Computed values

formula  case  theory  remark  encounter complex energy relative to the infinitely separated molecule and glass [eV]
InGaZnO$_{4}$ glass  reaction In-O + H2 → In-H + H-O of one molecule with one In-O bond, at a representative 2.26 Å In–O bond, with the attacked In coordinated by 6 O, and the leaving O by 2 Zn and 2 In at 90°, 99° and 132° to that bond  r2SCAN on r2SCAN+rVV10 geometries  not checked against measurements; a learned potential made the glass; the search is unsure in glasses with a metal  0.98
SnO$_{2}$ glass  reaction Sn-O + CH3OH → Sn-OCH3 + H-O of one molecule with one Sn-O bond, for cleavage of one 2.09 Å bond chosen for its low final-state energy, with attack on Sn bound to 6 O and the leaving O bridging 3 Sn at 106° and 124° to the cleaved bond  rev-vdW-DF2 on r2SCAN+rVV10 geometries  not checked against measurements; a learned potential made the glass; other bonds change too; the search is unsure in glasses with a metal  0.88
As$_{2}$Se$_{3}$ glass  reaction As-Se + HCl → As-Cl + H-Se of one molecule with one As-Se bond, scission of a representative 2.42 Å bond, with 3 Se around the attacked arsenic and 2 As subtending 100° at the leaving selenium  PBE0-D3(BJ) on r2SCAN+rVV10 geometries  not checked against measurements; a learned potential made the glass  0.66
WO$_{3}$ glass  reaction W-O + H2S → W-SH + H-O of one molecule with one W-O bond, one scissile bond of 1.94 Å selected for a low-lying transition state, with 5 O around the target W and 2 W around the leaving O, whose other bond is at 105° to it  PBE0-D3(BJ) on r2SCAN+rVV10 geometries  not checked against measurements; a learned potential made the glass; other bonds change too; its cells are open ones, with large voids; the search is unsure in glasses with a metal; counted from a lower form of the glass  -0.91
hydrogenated amorphous silicon carbide (SiC:H) with 42% H (modelled as Si40C44H60)  reaction Si-H + CH3OH → Si-OCH3 + H2 of one molecule with one Si-H bond, at one 1.48 Å bond picked as typical, with the attacked Si bonded to 1 H and 3 C, and the leaving H to 1 Si  r2SCAN on r2SCAN+rVV10 geometries  not checked against measurements; the glass is a bond-switching model  0.36
amorphous La2Si2O7  reaction La-O + H2S → La-SH + H-O of one molecule with one La-O bond, at one 2.64 Å bond picked for a low transition state and for a low product, with the attacked La bonded to 9 O, and the leaving O to 3 La at angles of 95° and 138° to the bond  PBE0-D3(BJ) on r2SCAN+rVV10 geometries  not checked against measurements; a learned potential made the glass; other bonds change too; the search is unsure in glasses with a metal  -0.73
amorphous GeSe2  reaction Ge-Se + H2S → Ge-SH + H-Se of one molecule with one Ge-Se bond, at one 2.36 Å bond picked as typical, with the attacked Ge bonded to 4 Se, and the leaving Se to 2 Ge at an angle of 102° to the bond  PBE0-D3(BJ) on r2SCAN+rVV10 geometries  not checked against measurements; a learned potential made the glass  0.22